First-principles data

hydroxylated α-cristobalite SiO2(101) (single silanols, 4.9 OH/nm²), band of the Hf-O stretch of OH bonded to Hf (mixed with the bend of OH bonded to Hf; the 2nd highest in wavenumber of 3 such; one mode per cell) at the reacting site after the step O-HfCl(OH)2* + H2O → O-Hf(OH)3* + HCl (earlier: HfCl4 binds at O-H and loses Cl as HCl, then H2O replaces the grafted group's Cl with OH, releasing HCl (twice)), lateral cell size 1.6 nm² / rev-vdW-DF2 (remark: not checked against measurements; the product may have lower forms) / surface-normal component of the infrared intensity per cell 0.5 km/mol